{"formula": "VSb2Se4", "sg": "C2/m, #12", "xc": "r2SCAN+rVV10", "mean atomic volume [A^3/atom]": 26.1}
{"formula": "Nb2Ge", "sg": "I4/mcm", "xc": "r²SCAN", "mean atomic volume [A^3/atom]": 17.0}
{"formula": "TlAg3TiSe4", "sg": "P-43m, #215", "xc": "r2SCAN+rVV10", "mean atomic volume [A^3/atom]": 28.1}
{"formula": "La3NiAl", "sg": "P42/mnm, #136", "xc": "r²SCAN", "mean atomic volume [A^3/atom]": 27.2}